crystal  symmetry  case  functional  remark  result
C₃Cl₃N₃  C2/c, no. 15  -  r2SCAN+D3(BJ)  -  hole effective mass (harmonic mean over directions) 1.571 m0
SrLa2Se2F4  I4/mmm  -  PBEsol+D3  -  ΔH_f -3.49 eV/atom
Pd₂CuSn₃  R3̄c, no. 167  -  DFT (r2SCAN)  -  mean density of states in a window of roughly ±0.4 eV centred on E_F 0.423 states/eV per atom
AuLiH₂S₂  Pm, no. 6  -  GW (G0W0@PBE)  -  calculated direct gap E_g,dir 1.644 eV
Ni₄CoSi₁₀  C2/m, no. 12  uniaxially strained by -3% along [001], zero transverse strain  DFT (r2SCAN)  -  average nearest-neighbor distance ⟨d_NN⟩ 2.267 Å; shortest Ni–neighbor distance in the first coordination shell 2.263 Å; first-shell Ni bond distance (max.) 2.326 Å
ordered Sn₀.₅Ge₀.₅  P6₃/mmc, no. 194  -  DFT-PBEsol  doubtful: it relaxed to a cell whose proportions differ from the given one's by over 8%  ΔH_f 0.15 eV/atom
NiUSr₂O₆  Fm3̄m, no. 225  -  DFT (r2SCAN)  doubtful; without LO-TO splitting  highest phonon wavenumber at q = 0 (without LO–TO splitting) 768 cm⁻¹
Zn5In2S8  I-4m2  -  mBJ  -  hole effective mass (harmonic mean over directions) 0.958 m0
AgAu₅Pd₆  P2/m, no. 10  -  DFT-PBEsol  -  atomic volume 15.7 Å³ per atom
Lu6WO12  R-3  -  HSE06+BSE  doubtful  exciton binding energy (lowest direct state) 0.980 eV; energy of the lowest optically active exciton 3.910 eV; BSE refractive index at 589 nm 2.095
BiCuLi₂S₄  I4̄2m, no. 121  -  hybrid DFT (HSE06)  -  calculated E_g 0.57 eV
CrBiTe2  R-3m  at 1.5 GPa  PET-OMat-S (machine-learned potential)  -  atomic volume 29.0 Å³ per atom